1. MgCd₃S₃Se (space group P3m1), at 1 gigapascals: PBEsol lowest optical phonon at the zone centre (negative if imaginary) 30.16 cm⁻¹